Calculated properties

Within PBEsol (partly with r²SCAN force constants) + T-matrix and Boltzmann transport, aluminum replacing silicon (Al<sub>Si</sub>) in 3C-SiC (defect charge -1, concentration 1e20 cm⁻³, carrier-phonon scattering not included) (remark: the same calculation in r2SCAN missed its lab check on dopants that give free carriers) is found to have a mean phonon-defect scattering rate from the mass change alone (2 THz) of 0.00012 ns⁻¹, a mean phonon-defect scattering rate from the mass change alone (3 THz) of 0.00065 ns⁻¹, a mean phonon-defect scattering rate from the mass change alone (4 THz) of 0.0023 ns⁻¹, a mean phonon-defect scattering rate from the mass change alone (6 THz) of 0.016 ns⁻¹, a mean phonon-defect scattering rate from the mass change alone (8 THz) of 0.099 ns⁻¹ and a mean phonon-defect scattering rate from the mass change alone (12 THz) of 0.31 ns⁻¹.